Computed values

| crystal | case | method | ρ(300 K) [μΩ-cm] | experiment |
|---|---|---|---|---|
| Al | uniaxial strain ε = -1.2% along [111] | DFT-PBEsol | 2.3 | unstrained Al (Fm-3m): resistivity = 2.82 μΩ cm (bulk) |